Computed values

At the PBEsol+SOC level, ErLi₂Au₃ (P4/mmm, tetragonal) (remark: not the ground state) shows a magnetization M of 0.38 μ_B/atom.
According to r²SCAN+D3(BJ), O (P41212) (at 4 GPa) has a magnetization M of 1.00 μ_B/atom.
At the PBEsol level, Fe3Pd5 (P4/mmm) (-2.4% uniaxial strain along [100]) shows a magnetization M of 1.31 μ_B/atom.
At the HSE06 level, Ca₂Co₃Cd (R3̄m, rhombohedral) (120° magnetic order) shows a magnetization M of 0.00 μ_B/atom.
According to PBEsol, Ag₂CuSiO₄ (I4̄, tetragonal) has a magnetization M of 0.12 μ_B/atom.
At the MGGAC level, MoMnTe4 (P-3m1) shows a magnetization M of 0.55 μ_B/atom.
At the EV93 level, Fe₃Ir₂Pt₄Ni₃ (P2/m, monoclinic) shows a magnetization M of 1.24 μ_B/atom.
At the r²SCAN level, Co2NiGa (P4/mmm) (spins up-up-down-down) shows a magnetization M of 0.00 μ_B/atom.